HSE06 on r2SCAN geometries predicts that an O atom (bonded to 2 Ga and 1 Zn; 3.15 Å from the defect) at an O vacancy holding two H (charge +2; as one H on metal and a hydroxyl; the missing O was bonded to 2 Ga and 2 Zn; nearest metals Ga at 1.7 Å, Ga at 2.3 Å, Zn at 2.4 Å, Zn at 2.5 Å and Ga at 3.5 Å) in gallium zinc oxide (amorphous, 2 Ga per 1 Zn) (remark: such values missed their lab check; a learned potential made the glass) has a ¹⁷O quadrupolar coupling constant C_Q of 4.97 MHz.

HSE06 on r2SCAN geometries gives an O atom (neighbours Ga at 1.87 Å (which has 4 O), Ga at 1.88 Å (4 O), In at 2.09 Å (4 O); 3.1 Å from the defect) at an O vacancy holding one H (charge +1; as H on metal; the missing O was bonded to 2 In and 2 Ga; nearest metals Ga at 1.9 Å, Ga at 2.4 Å, In at 2.4 Å, In at 2.8 Å and In at 3.4 Å) in amorphous 2:3:1 indium-gallium-zinc oxide (remark: such values missed their lab check; a learned potential made the glass) a ¹⁷O quadrupolar coupling constant C_Q of 6.08 MHz and an EFG asymmetry parameter η of 0.23.

LAK on r2SCAN geometries gives an O atom (bonded to 1 Ga and 2 Zn; 2.91 Å from the defect) at an O vacancy with one H 2.9 Å away (charge -1; as H on metal; the missing O was bonded to 4 Zn; the metals nearest to the vacant site are Zn at 1.1 Å, Zn at 1.6 Å, Zn at 2.2 Å, Zn at 3.2 Å and Zn at 3.3 Å) in amorphous 1:1:4 indium-gallium-zinc oxide (remark: such values missed their lab check; a learned potential made the glass; metals trap two of the electrons, and in HSE06 such forms are almost never as stable as charge +1; includes a lasting rearrangement of the glass) a ¹⁷O quadrupolar coupling constant C_Q of -4.51 MHz.

r²SCAN predicts that an O atom (bonded to 3 Ga at 1.86 to 1.99 Å) in amorphous 1:4:1 indium-gallium-zinc oxide (no defects, quench #5) (remark: such values missed their lab check; a learned potential made the glass) has a ¹⁷O quadrupolar coupling constant C_Q of 5.49 MHz and an EFG asymmetry parameter η of 0.17.

LAK on r2SCAN geometries gives an O atom (bonded to 2 Ga and 1 Zn; 2.64 Å from the defect) at an O vacancy holding two H (charge 0; as two H on metals; the missing O was bonded to 2 In, 1 Ga and 1 Zn; nearest metals Zn at 2.1 Å, In at 2.2 Å, Ga at 2.3 Å, In at 2.4 Å and In at 3.3 Å) in amorphous 1:2:1 indium-gallium-zinc oxide (remark: such values missed their lab check; a learned potential made the glass) a ¹⁷O quadrupolar coupling constant C_Q of 5.76 MHz.

HSE06 on r2SCAN geometries gives an O atom (bonded to 1 Ga and 3 Zn; 3.16 Å from the defect) at an O vacancy with one H 3.7 Å away (charge -1; as H on metal; the missing O was bonded to 2 Ga and 1 Zn; the metals nearest to the vacant site are Zn at 1.4 Å, In at 1.9 Å, Zn at 2.3 Å, Ga at 3.0 Å and Zn at 3.3 Å) in amorphous 1:1:2 indium-gallium-zinc oxide (remark: such values missed their lab check; a learned potential made the glass; metals trap two of the electrons, and in HSE06 such forms are almost never as stable as charge +1) a ¹⁷O quadrupolar coupling constant C_Q of -3.81 MHz.

r²SCAN predicts that an O atom (bonded to 3 In; 3.81 Å from the defect) at an O vacancy holding one H (charge +1; as H on metal; the missing O was bonded to 3 In and 1 Zn; nearest metals In at 1.8 Å, In at 2.0 Å, Zn at 2.2 Å, In at 2.4 Å and In at 3.4 Å) in indium zinc oxide (amorphous, 5 In per 1 Zn) (remark: such values missed their lab check; a learned potential made the glass; includes a lasting rearrangement of the glass) has a ¹⁷O quadrupolar coupling constant C_Q of 5.38 MHz and an EFG asymmetry parameter η of 0.29.

HSE06 on r2SCAN geometries predicts that an O atom (bonded to 4 In at 2.10 to 2.29 Å) in amorphous 10:1:1 indium-gallium-zinc oxide (no defects, quench #7) (remark: such values missed their lab check; a learned potential made the glass) has a ¹⁷O quadrupolar coupling constant C_Q of 1.71 MHz.

r²SCAN gives an O atom (bonded to 1 In, 1 Ga and 1 Zn; 2.94 Å from the defect) at interstitial H (charge -1; as a hydroxyl; nearest metals Zn at 2.3 Å, Zn at 2.5 Å, Ga at 2.6 Å, Ga at 2.6 Å and Zn at 2.7 Å) in amorphous 1:3:6 indium-gallium-zinc oxide (remark: such values missed their lab check; a learned potential made the glass; it may ionize in a larger cell; metals trap two of the electrons, and in HSE06 such forms are almost never as stable as charge +1) a ¹⁷O quadrupolar coupling constant C_Q of 5.52 MHz and an EFG asymmetry parameter η of 0.77.

HSE06 on r2SCAN geometries predicts that an O atom (bonded to 5 In; 2.58 Å from the defect) at an O vacancy holding two H (charge 0; as two H on metals; the missing O was bonded to 3 In; nearest metals In at 2.2 Å, In at 2.3 Å, In at 2.4 Å, In at 3.2 Å and In at 3.2 Å) in amorphous In2O3 (remark: such values missed their lab check; a learned potential made the glass) has a ¹⁷O quadrupolar coupling constant C_Q of 0.99 MHz.

LAK on r2SCAN geometries gives an O atom (bonded to 3 Ga; 3.80 Å from the defect) at an O vacancy holding two H (charge 0; as two H on metals; the missing O was bonded to 3 Ga; nearest metals Ga at 1.6 Å, Ga at 2.0 Å, Ga at 2.1 Å, Ga at 3.0 Å and Ga at 3.6 Å) in amorphous Ga2O3 (remark: such values missed their lab check; a learned potential made the glass) a ¹⁷O quadrupolar coupling constant C_Q of 4.98 MHz.

r²SCAN predicts that an O atom (bonded to 2 In and 1 Ga; 3.04 Å from the defect) at two interstitial H from a split H2 (charge 0; as one H on metal and a hydroxyl; the metals nearest to either H are In at 1.8 Å, Ga at 2.3 Å, In at 2.7 Å, In at 2.7 Å and In at 2.8 Å) in indium gallium oxide (amorphous, 1 In per 1 Ga) (remark: such values missed their lab check; a learned potential made the glass) has a ¹⁷O quadrupolar coupling constant C_Q of 5.22 MHz and an EFG asymmetry parameter η of 0.24.

r²SCAN predicts that an O atom (bonded to 1 In, 1 Ga and 1 Zn; 3.81 Å from the defect) at an O vacancy (charge 0; the missing O was bonded to 2 Ga and 1 Zn; nearest metals Ga at 1.5 Å, Ga at 1.5 Å, Zn at 2.0 Å, Ga at 2.9 Å and Zn at 3.5 Å) in amorphous 1:3:2 indium-gallium-zinc oxide (remark: such values missed their lab check; a learned potential made the glass) has a ¹⁷O quadrupolar coupling constant C_Q of 4.88 MHz and an EFG asymmetry parameter η of 0.33.

LAK on r2SCAN geometries predicts that an O atom (bonded to 2 Ga and 1 Zn; 3.08 Å from the defect) at an O vacancy holding one H (charge -1; as H on metal; the missing O was bonded to 1 In and 2 Ga; nearest metals Ga at 1.6 Å, In at 1.7 Å, Ga at 2.1 Å, In at 3.5 Å and In at 3.6 Å) in amorphous 4:1:1 indium-gallium-zinc oxide (remark: such values missed their lab check; a learned potential made the glass; it may ionize in a larger cell; metals trap two of the electrons, and in HSE06 such forms are almost never as stable as charge +1) has a ¹⁷O quadrupolar coupling constant C_Q of 4.73 MHz.

LAK on r2SCAN geometries gives an O atom (bonded to 4 Zn; 2.99 Å from the defect) at interstitial H (charge -1; as H on metal; nearest metals Zn at 1.6 Å, In at 1.9 Å, Zn at 2.7 Å, Zn at 3.0 Å and Zn at 3.1 Å) in indium zinc oxide (amorphous, 1 In per 3 Zn) (remark: such values missed their lab check; a learned potential made the glass; usually not the lowest form at this charge; the sign means little, as η is near 1) a ¹⁷O quadrupolar coupling constant C_Q of -2.04 MHz.

r²SCAN gives an O atom (bonded to 1 In and 2 Ga at 1.82 to 2.10 Å) in indium gallium oxide (amorphous, 1 In per 2 Ga) (no defects, quench #5) (remark: such values missed their lab check; a learned potential made the glass) a ¹⁷O quadrupolar coupling constant C_Q of 6.12 MHz and an EFG asymmetry parameter η of 0.04.